Computed values

## amorphous In-Ga-Zn oxide (In:Ga:Zn = 1:1:2), Zn atom (bonded to 4 O at 1.89 to 2.01 Å), defect-free, quenched sample 6
r2SCAN results
remark: such values missed their lab check; a learned potential made the glass
C_Q (e²qQ/h) of ⁶⁷Zn: -20.7 MHz
η (EFG): 0.06

## reduced-density amorphous InGaZnO4 (ρ = 5.24 g cm⁻³), Zn atom (with a share of the trapped electrons; neighbours O at 1.92 and 1.94 Å; nearest metal Ga at 2.55 Å; 1.4 Å from the defect) at an O vacancy (charge 0; the missing O was bonded to 1 Ga and 2 Zn; nearest metals Zn at 1.4 Å, Zn at 1.6 Å, Ga at 1.6 Å, Zn at 3.5 Å and Ga at 3.6 Å)
HSE06 on r2SCAN geometries results
remark: such values missed their lab check; a learned potential made the glass
C_Q (e²qQ/h) of ⁶⁷Zn: 44.9 MHz
η (EFG): 0.21

## amorphous In-Ga-Zn-O (In:Ga:Zn = 5:1:6), Zn atom (bonded to 4 O at 1.93 to 2.09 Å), defect-free, quenched sample 1
LAK on r2SCAN geometries results
remark: such values missed their lab check; a learned potential made the glass
C_Q (e²qQ/h) of ⁶⁷Zn: 10.8 MHz

## amorphous InZnO_x (In/Zn = 1/5), Zn atom (bonded to 5 O; 3.49 Å from the defect) at an O vacancy (charge 0; the missing O was bonded to 3 In and 2 Zn; nearest metals In at 1.5 Å, Zn at 2.2 Å, Zn at 2.3 Å, In at 2.6 Å and In at 2.6 Å)
HSE06 on r2SCAN geometries results
remark: such values missed their lab check; a learned potential made the glass
C_Q (e²qQ/h) of ⁶⁷Zn: 13.1 MHz

## amorphous InZnO_x (In/Zn = 1/2), Zn atom (bonded to 4 O; 2.91 Å from the defect) at an O vacancy holding two H (charge +2; as one H on metal and a hydroxyl; the missing O was bonded to 2 In and 2 Zn; nearest metals Zn at 2.0 Å, In at 2.1 Å, In at 2.6 Å, Zn at 3.0 Å and Zn at 3.0 Å)
r2SCAN results
remark: such values missed their lab check; a learned potential made the glass
C_Q (e²qQ/h) of ⁶⁷Zn: 25.9 MHz
η (EFG): 0.74

## amorphous In-Ga-Zn oxide (In:Ga:Zn = 5:1:3), Zn atom (bonded to 4 O; to 5 O without the defect; 2.51 Å from the defect) at an O vacancy (charge 0; the missing O was bonded to 2 In, 1 Ga and 1 Zn; nearest metals Ga at 1.8 Å, In at 2.1 Å, In at 2.1 Å, Zn at 2.5 Å and Ga at 3.5 Å)
HSE06 on r2SCAN geometries results
remark: such values missed their lab check; a learned potential made the glass
C_Q (e²qQ/h) of ⁶⁷Zn: 39.8 MHz

## amorphous In-Ga-Zn oxide (In:Ga:Zn = 1:3:6), Zn atom (bonded to 4 O; 3.23 Å from the defect) at interstitial H (charge -1; as a hydroxyl; nearest metals Zn at 2.4 Å, Ga at 2.4 Å, Zn at 2.6 Å, Ga at 2.9 Å and Zn at 3.2 Å)
r2SCAN results
remark: such values missed their lab check; a learned potential made the glass; it may ionize in a larger cell; metals trap two of the electrons, and in HSE06 such forms are almost never as stable as charge +1
C_Q (e²qQ/h) of ⁶⁷Zn: 28.3 MHz
η (EFG): 0.60

## amorphous In-Ga-Zn-O (In:Ga:Zn = 4:2:3), Zn atom (bonded to 4 O; 2.63 Å from the defect) at an O vacancy (charge +2; the missing O was bonded to 2 In and 1 Ga; nearest metals In at 2.3 Å, In at 2.3 Å, Ga at 2.4 Å, Zn at 2.6 Å and Zn at 3.4 Å)
HSE06 on r2SCAN geometries results
remark: such values missed their lab check; a learned potential made the glass
C_Q (e²qQ/h) of ⁶⁷Zn: 21.0 MHz

## amorphous In-Ga-Zn oxide (In:Ga:Zn = 1:3:2), Zn atom (bonded to 4 O; 3.75 Å from the defect) at an O vacancy (charge +2; the missing O was bonded to 3 Ga; nearest metals Ga at 2.3 Å, Ga at 2.6 Å, Ga at 2.8 Å, Ga at 2.8 Å and Zn at 2.9 Å)
LAK on r2SCAN geometries results
remark: such values missed their lab check; a learned potential made the glass
C_Q (e²qQ/h) of ⁶⁷Zn: 16.9 MHz

## amorphous In-Ga-Zn-O (In:Ga:Zn = 1:1:4), Zn atom (bonded to 5 O; 2.35 Å from the defect) at interstitial H (charge +1; as a hydroxyl; nearest metals Zn at 2.3 Å, Zn at 2.4 Å, Zn at 2.4 Å, In at 2.5 Å and Zn at 2.6 Å)
r2SCAN results
remark: such values missed their lab check; a learned potential made the glass; includes a lasting rearrangement of the glass; the sign means little, as η is near 1
C_Q (e²qQ/h) of ⁶⁷Zn: 12.3 MHz
η (EFG): 0.98

## amorphous In-Ga-Zn-O (In:Ga:Zn = 1:2:1), Zn atom (bonded to 4 O; 2.92 Å from the defect) at an O vacancy (charge +2; the missing O was bonded to 1 Ga and 3 Zn; nearest metals Zn at 2.2 Å, Zn at 2.4 Å, Ga at 2.7 Å, Zn at 2.9 Å and In at 3.5 Å)
LAK on r2SCAN geometries results
remark: such values missed their lab check; a learned potential made the glass; the sign means little, as η is near 1
C_Q (e²qQ/h) of ⁶⁷Zn: 32.9 MHz

## amorphous Ga-Zn oxide (Ga:Zn = 1:5), Zn atom (bonded to 4 O; 2.49 Å from the defect) at interstitial H (charge +1; as a hydroxyl; nearest metals Zn at 2.4 Å, Zn at 2.5 Å, Zn at 2.5 Å, Zn at 2.6 Å and Zn at 2.6 Å)
r2SCAN results
remark: such values missed their lab check; a learned potential made the glass
C_Q (e²qQ/h) of ⁶⁷Zn: -21.4 MHz
η (EFG): 0.63